Simulation summary

[r²SCAN] Rh₆CaAs₄ (P-6m2, #187): formation energy from the elements = -0.7 eV/atom
[r²SCAN] RhY₄LiSi₄ (C2/m, #12): density ρ = 4.77 g/cm³, energy above the lowest-energy combination of other phases = 25 meV/atom, crystal binding energy relative to isolated atoms = 5.09 eV/atom, Fermi-level density of states = 0.38 per eV per atom